Simulation summary

Crystal, Symmetry, Case, Functional, Remark, Result
RuPtP, F-43m, "(110) surface, 7.8 Å film", DFT-r2SCAN, -, average nearest-neighbour interatomic distance 2.344 angstrom; slab thickness between the outermost nuclei 5.887 angstrom; smallest interatomic separation 2.276 angstrom
IrPt3, #221, "(311) surface plane, 11.7 Å film", DFT-r2SCAN, -, average nearest-neighbour interatomic distance 2.661 angstrom; slab thickness between the outermost nuclei 10.34 angstrom; smallest interatomic separation 2.552 angstrom
CsTlF2, C2/m, "(001) surface, 16.2 Å film", DFT-HSE06, -, average nearest-neighbour interatomic distance 2.554 angstrom; slab thickness between the outermost nuclei 14.98 angstrom; smallest interatomic separation 2.367 angstrom
TiSiC2, #115, "(100) surface plane, 14.3 Å film", DFT-r2SCAN, -, average nearest-neighbour interatomic distance 1.915 angstrom; slab thickness between the outermost nuclei 12.90 angstrom; smallest interatomic separation 1.806 angstrom
TaTiSi2, -, "(11-20) thin film, about 7 Å thick ({110} on the underlying cubic axes), with Al for the outermost Si", DFT-PBEsol, -, average nearest-neighbour interatomic distance 2.508 angstrom; thickness between the outermost atoms 6.767 angstrom; nearest-neighbor distance between a substituted site and the rest of the film 2.606 angstrom
SrS3, #41, "(010) surface plane, 4.0 Å film", DFT-HSE06, -, average nearest-neighbour interatomic distance 2.304 angstrom; slab thickness between the outermost nuclei 2.579 angstrom; smallest interatomic separation 2.078 angstrom
NiAs-type IrSn, P63/mmc, "(110) surface, 10.4 Å film", DFT-r2SCAN, -, average nearest-neighbour interatomic distance 2.649 angstrom; slab thickness between the outermost nuclei 8.579 angstrom; smallest interatomic separation 2.615 angstrom
FeCuAl, #129, "(100) surface plane, 4.4 Å film", DFT-r2SCAN, -, average nearest-neighbour interatomic distance 2.444 angstrom; slab thickness between the outermost nuclei 3.006 angstrom; smallest interatomic separation 2.364 angstrom
MgHf2Ni2, -, "(100) film, about 7 Å thick (on the ordered crystal's own axes), with Sc for the outermost Hf", DFT-PBEsol, -, average nearest-neighbour interatomic distance 2.554 angstrom; thickness between the outermost atoms 5.840 angstrom; nearest-neighbor distance between a substituted site and the rest of the film 2.536 angstrom
ordered Ga0.6Al0.4As0.8Sb0.2, #8, "(010) surface plane, 8.2 Å film", DFT-HSE06, -, average nearest-neighbour interatomic distance 2.460 angstrom; slab thickness between the outermost nuclei 7.015 angstrom; smallest interatomic separation 2.421 angstrom
Pt2Ag5, -, "(100) thin film, about 9 Å thick ({310} on the underlying cubic axes), with Hg for the outermost Ag", DFT-PBEsol, -, average nearest-neighbour interatomic distance 2.722 angstrom; thickness between the outermost atoms 7.822 angstrom; nearest-neighbor distance between a substituted site and the rest of the film 2.715 angstrom
TiSn4Se10, C2/m, "sheet, 1 layer", HSE06+D3, -, average nearest-neighbour interatomic distance 2.653 angstrom; thickness between the outermost atoms 3.181 angstrom; lattice parameter a 3.760 angstrom; b 32.74 angstrom
TaCo2B4, Immm, "(010) surface, 7.8 Å film", DFT-r2SCAN, -, average nearest-neighbour interatomic distance 1.921 angstrom; slab thickness between the outermost nuclei 6.210 angstrom; smallest interatomic separation 1.740 angstrom
La4Pd2Sn5, #12, "(110) surface plane, 12.9 Å film", DFT-r2SCAN, -, average nearest-neighbour interatomic distance 2.894 angstrom; slab thickness between the outermost nuclei 11.72 angstrom; smallest interatomic separation 2.698 angstrom
Pt3CuAl6, #156, "(11-20) surface plane, 8.4 Å film", DFT-r2SCAN, -, average nearest-neighbour interatomic distance 2.490 angstrom; slab thickness between the outermost nuclei 6.408 angstrom; smallest interatomic separation 2.437 angstrom
Co5Pt6Cu, Cmmm, "(010) surface, 11.4 Å film", DFT-PBEsol, -, average nearest-neighbour interatomic distance 2.553 angstrom; slab thickness between the outermost nuclei 9.457 angstrom; smallest interatomic separation 2.499 angstrom
PuPd2Si2, I4/mmm, "(100) surface, 8.1 Å film", DFT-PBEsol, not the ground state, average nearest-neighbour interatomic distance 2.508 angstrom; slab thickness between the outermost nuclei 6.211 angstrom; smallest interatomic separation 2.325 angstrom
Ga2PBi, #122, "(110) surface plane, 8.3 Å film", DFT-r2SCAN, -, average nearest-neighbour interatomic distance 2.440 angstrom; slab thickness between the outermost nuclei 6.918 angstrom; smallest interatomic separation 2.315 angstrom
ZrCoSi3, #65, "(100) surface plane, 5.7 Å film", DFT-r2SCAN, -, average nearest-neighbour interatomic distance 2.333 angstrom; slab thickness between the outermost nuclei 4.071 angstrom; smallest interatomic separation 2.153 angstrom
Hf3Ti2In, -, "(010) film, about 13 Å thick ({110} on the underlying tetragonal axes), with Zr for the outermost Ti", DFT-PBEsol, -, average nearest-neighbour interatomic distance 2.985 angstrom; thickness between the outermost atoms 11.04 angstrom; nearest-neighbor distance between a substituted site and the rest of the film 2.997 angstrom
TiWCu, -, "(100) thin film, about 8 Å thick (on the ordered crystal's own axes), with Pt for the outermost Cu", DFT-PBEsol, -, average nearest-neighbour interatomic distance 2.581 angstrom; thickness between the outermost atoms 6.176 angstrom; nearest-neighbor distance between a substituted site and the rest of the film 2.555 angstrom
SrHfIr2Al, #119, "(100) surface plane, 12.7 Å film", DFT-r2SCAN, -, average nearest-neighbour interatomic distance 2.684 angstrom; slab thickness between the outermost nuclei 10.73 angstrom; smallest interatomic separation 2.481 angstrom
CaMg2Cu4, -, "(100) film, about 13 Å thick (on the ordered crystal's own axes), with Co for the outermost Cu", DFT-PBEsol, -, average nearest-neighbour interatomic distance 2.507 angstrom; thickness between the outermost atoms 11.88 angstrom; nearest-neighbor distance between a substituted site and the rest of the film 2.302 angstrom
Mn3Rh, #221, "(111) surface plane, 8.2 Å film", DFT-PBEsol, -, average nearest-neighbour interatomic distance 2.339 angstrom; slab thickness between the outermost nuclei 6.230 angstrom; smallest interatomic separation 2.290 angstrom
ZrTi2Pt3Si3, #156, "(11-20) surface plane, 4.2 Å film", DFT-r2SCAN, -, average nearest-neighbour interatomic distance 2.426 angstrom; slab thickness between the outermost nuclei 2.508 angstrom; smallest interatomic separation 2.342 angstrom
Rh4PdGa5, #123, "(110) surface plane, 8.4 Å film", DFT-PBEsol, -, average nearest-neighbour interatomic distance 2.547 angstrom; slab thickness between the outermost nuclei 6.593 angstrom; smallest interatomic separation 2.482 angstrom
HfPdNi, #107, "(110) surface plane, 11.6 Å film", DFT-r2SCAN, -, average nearest-neighbour interatomic distance 2.581 angstrom; slab thickness between the outermost nuclei 9.257 angstrom; smallest interatomic separation 2.514 angstrom
Sn2HgS3, #139, "(100) surface plane, 7.9 Å film", DFT-r2SCAN, -, average nearest-neighbour interatomic distance 2.586 angstrom; slab thickness between the outermost nuclei 7.378 angstrom; smallest interatomic separation 2.402 angstrom
Mg2Cd3S3Se2, R3m, "(11-20) surface, 6.2 Å film", DFT-HSE06, -, average nearest-neighbour interatomic distance 2.478 angstrom; slab thickness between the outermost nuclei 4.749 angstrom; smallest interatomic separation 2.362 angstrom
Y3CuAl5, -, "(10-10) thin film, about 12 Å thick (on the ordered crystal's own axes), with Tb for the outermost Y", DFT-PBEsol, -, average nearest-neighbour interatomic distance 2.736 angstrom; thickness between the outermost atoms 10.84 angstrom; nearest-neighbor distance between a substituted site and the rest of the film 2.791 angstrom
Zn7Al, I4/mmm, "(100) surface, 5.8 Å film", DFT-r2SCAN, -, average nearest-neighbour interatomic distance 2.702 angstrom; slab thickness between the outermost nuclei 3.966 angstrom; smallest interatomic separation 2.680 angstrom
CoPd3Ni3, #160, "(11-20) surface plane, 5.2 Å film", DFT-PBEsol, -, average nearest-neighbour interatomic distance 2.411 angstrom; slab thickness between the outermost nuclei 4.139 angstrom; smallest interatomic separation 2.268 angstrom